Calculated properties

crystal  symmetry  case  theory  remark  ionization potential [eV]  measured
KSbF6  Fm-3m  (001) surface, 9.0 Å film  PBEsol+D3(BJ)  -  9.52  -
BaZnO2  Pna21  (010) surface, 11.0 Å film  HSE12  -  4.82  -
Rb2AgAuH6  I4/mmm  (100) surface, 11.7 Å film  r²SCAN  -  4.65  -
(010) AlGaSc2N4 surface  C2/m  4.6 Å film  EV93  -  3.39  -
MgO (magnesia)  P63mc  (10-10) facet, 11.3 Å film  BLYP  -  4.67  MgO (Fm-3m): ionisation energy = 6.7 eV (MIES)
AlNbO4 (aluminium niobate)  P2/c  (001) facet, 9.7 Å film  HSE  -  7.82  -
(100) Zn2MgSSe2 surface  I-4m2  9.9 Å film  HSE  -  6.55  -
AsNbO4  P-1  sheet, 2 layers  r2SCAN+D3(BJ)-ATM  -  6.57  -
(001) monoclinic zirconium oxide surface  P21/c  5.2 Å film  r²SCAN  -  7.41  -
As  P-3m1  sheet, 1 layer  LDA+SOC  -  5.52  -
Hf2S3Se  P21/m  sheet, 2 layers  r2SCAN+D3(BJ)  -  6.31  -
Mo4WS10  Cm  nanosheet, 1 layer  rVV10  -  6.03  -
In3Al2N2P3  Imm2  (100) surface, 5.6 Å film  GGA-PBEsol  -  4.99  -
UB2O6 (uranyl metaborate)  -  neutral O vacancy (next to 1 U) in a sheet, 27-atom cell  LDA+U  doubtful  7.06  -
(001) PdRb2H2 surface  I4/mmm  12.7 Å film  HISS  -  2.28  -
(100) Al2InNP2 surface  I-4m2  3.7 Å film  r²SCAN  -  4.87  -